Calculated properties

With r²SCAN+rVV10//rev-vdW-DF2, we obtain for the bond-breaking step CH$_3$CH$_2$OH* → CH$_3$CHOH* + hydrogen adatom on iridium (111) with a preadsorbed CO density of 7.8 nm⁻² (simulation cell of 1.03 nm² in the surface plane) (remark: the same calculation in rev-vdW-DF2 missed its lab check on clean surfaces' barriers; the layer rearranges into a higher form than its reference, and a lower one may exist) an activation energy (E$_a$) relative to the adsorbed reactant state of 1.03 eV, a reverse E$_a$ relative to isolated adsorbed products of 1.01 eV, a TS energy vs. gas-phase reactant of 0.22 eV and a TS energy shift, covered minus clean surface, gas-referenced of 0.52 eV.
With LAK on r²SCAN geometries, we obtain for SiGe (F-43m) at a substitutional Cd doping level of 3.7×10²⁰ cm⁻³ (Ge-site dopant fraction x = 1.56%) (non-SOC calculation, ordered alloy host at its undoped r2SCAN lattice constants, periodic neutral impurity array) (remark: not checked against measurements; its carriers are neither clearly free nor bound) a L-valley energy relative to the conduction band minimum in the undoped host of 0.451 eV and a doping-induced change in the conduction valley offset E$_L$ − E$_c$ of -0.007 eV.
Calculations on the ($\mathrm{H_{i}}$ + $\mathrm{Ca_{Hf}}$) complex in baddeleyite-type HfO$_2$ (net spin moment: 0 μB for charge +1, 1 μB for charge 0, metastable defect configuration for charge 0) with DD-r²SCAN (remark: one charge is never the lowest (negative U)) yield a configuration coordinate displacement ΔQ for the +1/0 transition of 6.54 amu^½ Å and a largest atomic displacement between the +1 and 0 charge states of 1.01 angstrom.
With r²SCAN+rVV10, we obtain for one Ta adatom on freestanding perfect h-BN monolayer with the in-plane lattice expanded by 2% biaxially (at the first-order saddle point of the penetration path) a sheet deformation energy of 12.22 eV.
With DFT (r2SCAN), we obtain for monoclinic ZrO$_2$, space group P21/c, with Ba on 3.12% and Mo on 3.12% of cation sites (zero pressure, one Zr$_{30}$BaMoO$_{64}$ SQS) (remark: not checked against measurements) a smallest of the three pseudocubic lattice parameters of 5.173 angstrom, a pseudocubic lattice parameter b$_{pc}$, with a$_{pc}$ ≤ b$_{pc}$ ≤ c$_{pc}$ of 5.250 angstrom and a pseudocubic long-axis length of 5.322 angstrom.
With r²SCAN molecular dynamics, we obtain for one impact of a neutral 25 eV Xe atom on surface obtained by adding 10.2 Cl atoms per nm² to pristine Si(100) with tilted dimers in p(2×2) order (normal incidence, aimed 0.1 Å from the highest Si atom, on a line passing 1.85 Å from an Cl 1.0 Å above the top and 0.10 Å from an Si at the top, slab at 0 K) (remark: not checked against measurements; one trajectory, not a mean) a number of slab bonds broken and not re-formed between the remaining atoms after relaxation of 3 and a N$_{new}$, new bonds in the slab between remaining atoms after relaxing of 4.
Calculations on Si–N bond scission in aqueous SiF$_3$-N(CH$_3$)$_2$, a molecular model of SiCN, by H2O with the aid of H$_3$PO$_4$ (extra explicit waters: 3, etchant: 1 M, mechanism: associative) with r²SCAN-D4/SMD//B3LYP-D4 (remark: this method missed its lab check; no saddle was found, so a constrained structure stands in for it) yield a G(TS4) − G(separated reactants) for Si-N cleavage at 25 °C of -13.8 kJ/mol.
Calculations on the fourth transition state in the aqueous cleavage of the Si-N bond of Si(NH2)2(OH)-NH2 (a cluster model of silicon nitride) by HO2⁻ (keeping its O-O bond) (3 further explicit waters, etchant at 1 mol/L, associative path; at this point: Si-N breaks) with ωB97M-V/SMD//B3LYP-D4 yield a Si(central)–N(leaving) Wiberg index of 0.10, a central Si atomic charge (IAO) of 1.77 e and a leaving N atom charge (IAO) of -0.84 e.
With RPBE//r²SCAN+rVV10, we obtain for the reaction Al-N-H* + AlMe3 → Al-N-AlMe2* + CH4 (next cycle's ligand exchange; following N-H* + AlMe3 → N-AlMe2* + CH4 and then N-AlMe2* + NH3 → N-AlMe(NH2)* + CH4 and then N-AlMe(NH2)* + NH3 → N-Al(NH2)2* + CH4; the grafted Al is bonded to one N and two NH2 of the surface) on β-Si$_3$N$_4$(0001) terminated with 6.0 NH$_2$ and 6.0 NH groups per nm² (periodic cell with a 1.50 nm² cross section) (remark: not checked against measurements) a pre-reaction adsorption energy (negative = energetically favorable) of -0.85 eV.
With G0W0@ωB97X-D3(BJ)//ωB97X-D3(BJ), we obtain for gaseous Rh(PF3)2 (name: bis(trifluorophosphine)rhodium) (remark: not checked against measurements) a binding energy of occupied level 13 counted down from the HOMO, degenerate levels counted once of 16.3 eV, a binding energy of occupied level 14 counted down from the HOMO, degenerate levels counted once of 17.2 eV, a binding energy of occupied level 15 counted down from the HOMO, degenerate levels counted once of 18.4 eV, a binding energy of occupied level 16 counted down from the HOMO, degenerate levels counted once of 18.7 eV, a binding energy of occupied level 17 counted down from the HOMO, degenerate levels counted once of 19.3 eV and a binding energy of occupied level 18 counted down from the HOMO, degenerate levels counted once of 22.4 eV.
With hybrid DFT (HSE06), we obtain for a silicon vacancy (V_Si) in the vicinity of the Si(001)-Al$_2$O$_3$ interface (8.6 Å into the Si from interface 2, the lower (001) face of Si against Al2O3, at a site bonded to 4 Si) (remark: one site in one model; a broken-symmetry spin state; this method missed its lab check) a +1/0 CTL with respect to the VBM of Si of 0.17 eV, an E$_{CBM}$(Si) − ε(+1/0) of 0.96 eV, a +1/0 trap level above the valence band edge of amorphous Al$_2$O$_3$ of 3.57 eV, a thermodynamic transition level (+1/0), energy below the conduction band minimum of amorphous Al$_2$O$_3$ of 1.87 eV, a 0/-1 CTL with respect to the VBM of Si of 0.69 eV and an E$_{CBM}$(Si) − ε(0/-1) of 0.44 eV.
Calculations on a Ga atom (bonded to 5 O; to 4 O without the defect; 2.71 Å from the defect) at interstitial H (charge -1; as a hydroxyl; nearest metals Zn at 2.3 Å, Ga at 2.3 Å, Ga at 2.4 Å, Ga at 2.7 Å and Ga at 3.0 Å) in a-Ga-Zn-O (cation ratio Ga:Zn = 5:1) with DFT (r2SCAN) (remark: such values missed their lab check; a learned potential made the glass; metals trap two of the electrons; includes a lasting rearrangement of the glass) yield a ⁷¹Ga quadrupolar coupling constant C_Q of -21.5 MHz and an asymmetry parameter of the nuclear quadrupole interaction of 0.48.
Calculations on P-doped AlN (P63mc, 2.78% of N sites substituted, 1.3×10²¹ cm⁻³) (periodically repeated neutral dopants, lattice constants fixed at the undoped r2SCAN values, no SOC) with HSE06 on r²SCAN geometries (remark: not checked against measurements; the valence band edge is ill-defined) yield a shift caused by doping in the lowest of the levels split from the top of the valence band of -0.226 eV, a weight of the lowest split VBM level in the spectral function of 67 %, a dopant-induced energy shift of the second-lowest-lying state split from the valence-band edge of 0.596 eV and a spectral weight of the second-lowest VBM-derived level of 30 %.
With DFT (r2SCAN), we obtain for an O atom (bonded to 1 In, 1 Ga and 1 Zn; 3.98 Å from the defect) at interstitial H (charge +1; as a hydroxyl; nearest metals Zn at 2.3 Å, Ga at 2.6 Å, In at 2.6 Å, In at 2.7 Å and Ga at 2.9 Å) in non-crystalline In–Ga–Zn oxide with [In]:[Ga]:[Zn] = 2:3:1 (remark: not checked against measurements; a learned potential made the glass; without the cell's charged background, about 0.2 eV higher per unit of positive charge; with the core hole its sign may differ) an O 1s binding energy shift in the initial-state approximation, relative to the O mean in the pristine film of -0.14 eV and an initial-state ΔBE(O 1s) vs. the same atom without the defect of 0.02 eV.
With BEEF-vdW on rev-vdW-DF2 geometries, we obtain for an ordered monolayer of the silanetriol C12H28O3Si (O-H* + R-Si(OH)3 → O-Si(OH)2R* + H2O, R = dodecyl) on hydroxylated α-phase Al$_2$O$_3$ (1$\bar{1}$02) bearing 4.1/nm² terminal OH and 4.1/nm² bridging OH (packing density 4.11 molecules/nm², 1 per supercell) (remark: this kind of calculation missed its lab check; such changes were mostly too negative; the silanes aren't cross-linked; protons moved, so the layer isn't quite the equation's product) a ΔΦ (vacuum level shift, no band bending) of 1.08 eV.
Calculations on the band of the O-H stretch of OH bonded to Hf (one mode per cell) at the reacting site after the step O-HfI3* + H2O → O-HfI2(OH)* + HI (earlier: HfI4 binds at O-H and loses I as HI) on α-cristobalite SiO2(101) with 4.9 single silanols per nm² (1.6 nm² cell) with r²SCAN+rVV10 (remark: not checked against measurements; the product may have lower forms) yield an I$_{IR}$ per cell (E ⊥ surface) of 16 km/mol.
With r²SCAN+rVV10, we obtain for a neutral P atom on N's site in 2×2-reconstructed GaN(0001) surface with N adatoms and H coverage (1.05 nm² slab cell) (remark: this method missed its lab check) a segregation energy from layer 6 to the adatom position, negative if favored of -2.34 eV, a ΔE$_{seg}$(L6→L2), negative for favourable segregation of -3.17 eV and a segregation energy from layer 6 to layer 4, negative if favorable of -0.25 eV.
Calculations on the ($\mathrm{Y_{Hf}}$ + $\mathrm{P_{Si}}$) complex in HfSiO$_4$ [I4$_1$/amd] (ground-state configuration in each charge state) with DFT (r2SCAN) (remark: its two charges lie on unlike sites or axes; not checked against measurements) yield a (0/2−) CTL above the VBM of 5.11 eV, a pressure dependence of the (0/-2) level above E$_V$, d(E$_T$ − E$_V$)/dP of 23 meV/GPa and a d[E$_C$ − ε(0/-2)]/dP of 1 meV/GPa.
Calculations on the transition state for C penetration into the Sc-terminated ScSi(010) surface (axes c < a < b, 1.7 C atoms/nm², between its most stable site up to 2.15 Å deep and that 2.15 to 4.3 Å deep) with rev-vdW-DF2 yield a lower of the two C vibrational frequencies perpendicular to the path (host atoms fixed) of 577 cm-1 and a higher of the two C vibrational frequencies perpendicular to the path (host atoms fixed) of 807 cm-1.
Calculations on CHCHCCC adsorbed on CoSi$_2$(110) exposing both Co and Si atoms with rev-vdW-DF2 (remark: this method missed its lab check) yield a formation energy with CH$_4$(g) and H$_2$(g) as reference states of 6.23 eV.
With ωB97M-V/SMD//B3LYP-D4, we obtain for Si–Ge oxidation by HO$_2$⁻(aq) in SiGe modeled as the Si(GeH$_3$)(OH)$_2$-GeH$_3$ cluster (1 M etchant, +6 explicit H2O, multi-step oxidation) (remark: this method missed its lab check) a ΔG$_{RC}$ relative to isolated reactants (T = 25 °C) of -17.1 kJ/mol, a Gibbs free energy change at 25 °C from the separated reactants to transition state 1 (Si-O bond-forming step) of 21.5 kJ/mol, a ΔG of the adduct intermediate with respect to the separate reactants at 25 °C of -8.0 kJ/mol, a relative free energy ΔG of transition state 2 (H transfer accompanying Ge–O formation and rupture of Si–Ge and O–O) at 25 °C with the separated reactants taken as zero of 19.5 kJ/mol and a G(product complex) − G(separated reactants) at 25 °C of -475.7 kJ/mol.
With HSE06 on r²SCAN geometries, we obtain for an O atom (bonded to 3 Ga; 3.63 Å from the defect) at interstitial H (charge -1; as a hydroxyl; nearest metals Ga at 2.3 Å, Ga at 2.5 Å, Ga at 2.6 Å, Ga at 2.7 Å and Ga at 2.7 Å) in amorphous In-Ga oxide (In:Ga = 1:5) (remark: such values missed their lab check; a learned potential made the glass; metals trap two of the electrons, and in HSE06 such forms are almost never as stable as charge +1; includes a lasting rearrangement of the glass) an oxygen-17 quadrupolar coupling C_Q of 7.15 MHz.
Calculations on the gas-phase ion-pair channel Sb(tert-butyl)Cl$_2$ + e⁻ → SbCl$_2$⁻ + tert-butyl cation + e⁻ with r²SCAN-D4//ωB97X-D3(BJ) (remark: not checked against measurements; a ground state's spin is unsure) yield a thermochemical threshold at 0 K of 7.01 eV.
Calculations on the reaction Cu(acac)2 → Cu(acac)* + acac* (dissociative adsorption) on bare Cu(111) (0.88 nm² cell) with RPBE//r²SCAN+rVV10 (remark: r2SCAN+rVV10 missed its lab check on barriers; crowded by its periodic images) yield an activation energy from the adsorbed state of 0.19 eV, a TS energy vs. separated reactants of 1.37 eV, a ΔE‡_rev of 0.18 eV and an energetic span δE, max(E$_j$ − E$_i$) with state j after state i of 1.37 eV.
With hybrid DFT (HSE06), we obtain for interstitial Si near the interface of HfO2/SiO2 on Si(001) (0.4 Å into the amorphous SiO2 from interface 2, the first interface of SiO2 with HfO2, bonded to 3 O + 1 Si at charge +2, bonded to 3 O + 1 Si at charge 0) (remark: one site in one model) a net spin moment of the cell at charge 0 of 0.00 Bohr magnetons, a nearest-neighbour distance of the Si atom (Si–O), q = 0 of 1.631 angstrom and an atomic charge of Si in the intrinsic atomic orbital basis, charge state 0 of 1.29 e.
With HISS, we obtain for Re on Al's site in wurtzite AlN [P63mc] (net spin 0 μB at charge 0 and 1 μB at charge -1, in a metastable form at charge -1) a configuration coordinate displacement ΔQ for the 0/-1 transition of 1.47 amu^½ Å and a largest atomic displacement between the 0 and -1 charge states of 0.13 angstrom.
With r²SCAN with half a core hole, we obtain for an O atom (neighbours Zn at 1.94 Å (which has 4 O), Zn at 1.96 Å (4 O), Zn at 2.00 Å (4 O), In at 2.20 Å (6 O)) in amorphous In-Zn oxide (In:Zn = 1:5) (defect-free, quenched sample 1, 1 eV broadening, energy scale calibrated to ZnO's measured peak) (remark: not checked against measurements; a learned potential made the glass) an O K-edge XAS peak cross-section (1st of 3 peaks) of 1.20 Mb, a maximum cross-section σ$_{max}$ of O K-edge absorption peak 2 of 3 of 1.00 Mb and a maximum cross-section of the 3rd of 3 peaks in the O K-edge absorption spectrum of 0.41 Mb.
With RPBE//rev-vdW-DF2, we obtain for atomic Al adsorbed on Al-terminated Al3Ta(110) precovered with 17.2 Al per nm² (1.4 nm² cell) (remark: the same calculation in rev-vdW-DF2 missed its lab check on clean surfaces) a formation energy, Al(s) reference of 0.44 eV and an adsorption energy penalty vs. the clean surface (positive = weaker binding) of 0.19 eV.
With binary-encounter-Bethe (BEB) theory on G0W0 levels//ωB97X-D3(BJ), we obtain for gaseous TeCl(OEt) (name: chloro(ethoxo)tellurium) (remark: not checked against measurements) a total cross section for ionization by electron impact at 70 eV of 16.1 Å², a total cross section for ionization by electron impact at 100 eV of 15.4 Å², a total cross section for ionization by electron impact at 200 eV of 12.0 Å², a total cross section for ionization by electron impact at 500 eV of 6.90 Å² and a total cross section for ionization by electron impact at 1000 eV of 4.15 Å².
With r²SCAN ΔSCF on r²SCAN+rVV10 geometries, we obtain for a C atom (bonded to 3 H and N; one of 8 alike) of intact adsorbed Hf(NMe2)4 on distorted form of the adsorbate-free c-TaN(100) surface (coverage 0.65 × 10¹⁴ cm⁻²) (remark: its lab check passed, but had no case like this; the thin slab distorts; the surface is metastable, as it has a lower form; the slab is probably too thin, so it may be 0.4 eV off; the hole is probably overscreened in this small cell; a charge-transfer final state, so the main line may lie higher) an E$_B$(C 1s) (E$_F$ = 0, calibrated to one experimental line) of 287.20 eV.
With optB86b-vdW on r²SCAN geometries, we obtain for $\mathrm{Os_{C}}$ in Ta$_2$C [P$\bar{3}$m1] (remark: not checked against measurements) a defect formation energy of dissolved Os, carbon chemical potential from diamond, Os from its bulk of 7.51 eV.
Calculations on the wet-etch scission of the Si-O linkage of the low-k or silane-monolayer model cluster Si((CH$_2$)$_3$NH$_2$)(OH)$_2$-OSiH$_3$ by H$_3$PO$_4$ (extra explicit waters: 3, etchant: 1 M, mechanism: associative) with LC-ωPBE-D3(BJ)/SMD//B3LYP-D4 (remark: this method missed its lab check) yield a ΔG$_{RC}$ relative to isolated reactants (T = 25 °C) of -20.7 kJ/mol, a ΔG of the adduct intermediate with respect to the separate reactants at 25 °C of 10.9 kJ/mol, a G(TS2) − G(separated reactants) for Si–O bond breaking with H transfer at 25 °C of 27.2 kJ/mol and a G(product complex) − G(separated reactants) at 25 °C of -26.6 kJ/mol.